Computed values

NiNaO2 (No. 14), +4.5% shear strain between [100] and [010] by DFT (PBEsol) → lowest optical phonon frequency at Γ (imaginary shown as negative) 117.1 cm-1
CuPS3 (No. 136), +1.2% uniaxial strain along [001] by DFT (PBEsol) → lowest optical phonon frequency at Γ (imaginary shown as negative) 39.19 cm-1
ZnHgBe2Te4 (No. 156) by hybrid DFT (HSE06) → lowest optical phonon frequency at Γ (imaginary shown as negative) 24.99 cm-1
GaInZn2Ag4 (No. 65), +1.5% uniaxial strain along [001] by PET-MAD-S 1.6 (machine-learned potential) → lowest optical phonon frequency at Γ (imaginary shown as negative) 26.12 cm-1